r2SCAN predicts that the recoil ejection of Si(NH2) from the surface of Si(100)-(2×1), with one NH2 and one H on each dimer, and every NH2 on the same side of the row (kick along the outward normal to the group Si(NH2) as a whole, which has 3 Si-Si bonds to the surface and whose Si lies 2.25 Å below the highest atom, 1.18 nm² cell at 0 K) has a mean length of its Si-Si bonds to the surface (before the kick) of 2.38 Å, a Si-N bond length within the group (before the kick) of 1.74 Å, a mean N-H bond length within the group (before the kick) of 1.02 Å and a total QTAIM charge of the group prior to recoil of 0.11 e.